Computed values

With r2SCAN meta-GGA, we obtain for the Mössbauer signal from 119Sn nuclei in CaIn2Sn6 (space group C2/m, No. 12) a mean isomer shift δ with respect to CaSnO3 or SnO2 of 2.60 mm/s.
Calculations on the 119Sn Mössbauer spectrum of LaPdAuSn2 (space group P21/m) with r2SCAN meta-GGA yield a mean isomer shift δ with respect to CaSnO3 or SnO2 of 1.88 mm/s.
Calculations on the Mössbauer signal from 119Sn nuclei in SnPTe3 (space group Pc, No. 7) with r²SCAN+rVV10 yield a mean isomer shift δ with respect to CaSnO3 or SnO2 of 3.58 mm/s.
Calculations on the 119Sn Mössbauer spectrum of NiAuSn4 (space group P21/c) with r2SCAN meta-GGA yield a mean isomer shift δ with respect to CaSnO3 or SnO2 of 2.38 mm/s.
Calculations on the Mössbauer signal from 119Sn nuclei in Zr2NiPtSn2 (space group Pm, No. 6) with r2SCAN meta-GGA yield a mean isomer shift δ with respect to CaSnO3 or SnO2 of 1.50 mm/s.
With r2SCAN meta-GGA, we obtain for the 119Sn Mössbauer spectrum of Ag2In8Sn3 (space group C2/m) a mean isomer shift δ with respect to CaSnO3 or SnO2 of 2.60 mm/s.
With r2SCAN meta-GGA, we obtain for the Mössbauer signal from 119Sn nuclei in La2PdPt4Sn3 (space group P-4m2, No. 115) a mean isomer shift δ with respect to CaSnO3 or SnO2 of 1.60 mm/s.
Calculations on the Mössbauer signal from 119Sn nuclei in YCuSn2 (space group P4/nmm, No. 129) with r2SCAN meta-GGA yield a mean isomer shift δ with respect to CaSnO3 or SnO2 of 2.07 mm/s.
With r2SCAN meta-GGA, we obtain for the 119Sn Mössbauer spectrum of IrPd2Sn4 (space group R-3m) a mean isomer shift δ with respect to CaSnO3 or SnO2 of 1.99 mm/s.
Calculations on the Mössbauer signal from 119Sn nuclei in Pd2AuSn2 (space group P3m1, No. 156) with r2SCAN meta-GGA yield a mean isomer shift δ with respect to CaSnO3 or SnO2 of 1.98 mm/s.
With r2SCAN meta-GGA, we obtain for the 119Sn Mössbauer spectrum of Li6Sn4O11 (space group P-1) a mean isomer shift δ with respect to CaSnO3 or SnO2 of 0.19 mm/s.
With r2SCAN meta-GGA, we obtain for the Mössbauer signal from 119Sn nuclei in HfTa6Sn6 (space group P6/mmm, No. 191) a mean isomer shift δ with respect to CaSnO3 or SnO2 of 1.68 mm/s.
With r2SCAN meta-GGA, we obtain for the Mössbauer signal from 119Sn nuclei in CaIr3Sn7 (space group R-3c, No. 167) a mean isomer shift δ with respect to CaSnO3 or SnO2 of 1.91 mm/s.
Calculations on the Mössbauer signal from 119Sn nuclei in Nb4Pt5Sn5 (space group I-4, No. 82) with r2SCAN meta-GGA yield a mean isomer shift δ with respect to CaSnO3 or SnO2 of 1.55 mm/s.
With r2SCAN meta-GGA, we obtain for the Mössbauer signal from 119Sn nuclei in SrAgSn3 (space group I4mm, No. 107) a mean isomer shift δ with respect to CaSnO3 or SnO2 of 2.29 mm/s.
Calculations on the Mössbauer signal from 119Sn nuclei in ordered Sn2.5Ge0.5Sb2 (space group I4/mmm, No. 139) with r²SCAN+rVV10 yield a mean isomer shift δ with respect to CaSnO3 or SnO2 of 2.48 mm/s.
With r2SCAN meta-GGA, we obtain for the Mössbauer signal from 119Sn nuclei in TbZnSn2 (space group P4/nmm, No. 129) a mean isomer shift δ with respect to CaSnO3 or SnO2 of 2.12 mm/s.
Calculations on the Mössbauer signal from 119Sn nuclei in Ba2PtSn3 (space group Fmmm, No. 69) with r2SCAN meta-GGA yield a mean isomer shift δ with respect to CaSnO3 or SnO2 of 2.01 mm/s.
Calculations on the Mössbauer signal from 119Sn nuclei in V12MnSn3 (space group Pmmm, No. 47) with r2SCAN meta-GGA yield a mean isomer shift δ with respect to CaSnO3 or SnO2 of 1.45 mm/s.
Calculations on the Mössbauer signal from 119Sn nuclei in NbPd12Sn3 (space group P4/mmm, No. 123) with r2SCAN meta-GGA yield a mean isomer shift δ with respect to CaSnO3 or SnO2 of 1.67 mm/s.
Calculations on the Mössbauer signal from 119Sn nuclei in CaLaSn4 (space group Cmcm, No. 63) with r2SCAN meta-GGA yield a mean isomer shift δ with respect to CaSnO3 or SnO2 of 2.35 mm/s.
Calculations on the Mössbauer signal from 119Sn nuclei in SrSn3S4 (space group Pm, No. 6) with r²SCAN+rVV10 yield a mean isomer shift δ with respect to CaSnO3 or SnO2 of 3.31 mm/s.
With r2SCAN meta-GGA, we obtain for the Mössbauer signal from 119Sn nuclei in La6Pt2Sn (space group Immm, No. 71) a mean isomer shift δ with respect to CaSnO3 or SnO2 of 1.93 mm/s.
With r²SCAN+rVV10, we obtain for the Mössbauer signal from 119Sn nuclei in K3NaSn3Se8 (space group P4/nbm, No. 125) a mean isomer shift δ with respect to CaSnO3 or SnO2 of 1.60 mm/s.